[HSE06] MgZn6S3Te4 [Cm], As substituting for Te (site 3 of 4), 1 in 12: calculated widest gap near the Fermi level = 1.724 eV, calculated gap between filled and empty levels = 0.000 eV
[HSE06] Sb1 Te1 Y2 [P4/mmm], (110) surface plane, film thickness 15.3 Å: work function = 3.1 eV
[HSE12] Hg2 Se7 Zn5 [Imm2]: calculated widest gap near the Fermi level = 1.729 eV, calculated gap between filled and empty levels = 1.729 eV
[OFR2] Ga2 Ge1 Se1 [I4̄2d], (110) surface plane, film thickness 10.1 Å: ionization potential = 4.8 eV
[r²SCAN+rVV10] Ag1 Se4 Sr2 Y1 [P2/m], neutral Y-on-Ag antisite, pure-element reservoirs, 32-atom supercell (remark: doubtful: it includes the strain energy of another functional's geometry): formation energy = -3.1 eV
[r²SCAN+rVV10] Pt1 Se6 Sn2 [C2/m]: calculated band gap = 0.7 eV
[SCAN+rVV10] Ga1 Ge1 Mn1 [P4/nmm]: density of states within about 0.4 eV of the Fermi level = 0.420 states/eV per atom, spin polarisation near the Fermi level = 22.31 %, largest spin moment on one atom = 2.398 μB [expt.: ordered moment = 1.66 μB (Cu2Sb type, for Mn, M(I) site)]
[HSEsol] Sb1 Sn4 Sr3 [I4/mcm]: density of states within about 0.4 eV of the Fermi level = 0.431 states/eV per atom
[PBEsol] zinc tantalate [Imm2]: formation energy = -2.6 eV/atom
[PBEsol] Zr4NiCu [P4/mcc], (101) surface, 8.0 Å film: surface energy = 1.9 J/m2
[HSE12s] Ag1 Lu1 Te2 [P3̄m1], (101̄0) surface plane, film thickness 11.1 Å (remark: doubtful: it includes the strain energy of another functional's geometry): surface energy = 0.5 J/m2
[r2SCAN] Fe2 Pt1 Ta1 [I4̄m2] (remark: doubtful: it includes the strain energy of another functional's geometry): formation energy = -0.3 eV/atom
[PBEsol] Au1 Cu4 Sn1 [F4̄3m], neutral Au-on-Sn antisite, simulation box of 24 atoms: density of states within about 0.4 eV of the Fermi level = 0.355 states/eV per atom
[r2SCAN] TaNb3N4O4 [C2]: electron effective mass = 0.41 m_e
[HSE06] Ge1 Zr2, film, in (100) orientation,, thickness: approx. 8 Å: work function = 3.5 eV
[BLYP] Co2 Cu1 Pt2 [Imm2]: magnetic moment = 0.8 μB/atom